Simulation summary

| compound | space group | system | theory | mean isomer shift against a source in SmPd3 [mm/s] |
|---|---|---|---|---|
| Gd4RhIn | F-43m | 155Gd Mössbauer spectroscopy | r2SCAN | 0.12 |
| KGd2NbO6 | C2/m | 155Gd Mössbauer spectrum | r2SCAN | 0.56 |
| Gd3(BO3)S3 | P-1 | 155Gd Mössbauer spectrum | r2SCAN | 0.57 |
| Gd3IO8 | Cmcm | 155Gd Mössbauer spectroscopy | r2SCAN | 0.56 |
| Gd3Si2S8Br | C2/c | 155Gd Mössbauer spectroscopy | r2SCAN | 0.63 |
| Gd3YAl4O12 | Pm | 155Gd Mössbauer spectroscopy | r2SCAN | 0.55 |
| Gd | R-3m | 155Gd Mössbauer spectrum | r2SCAN | 0.06 |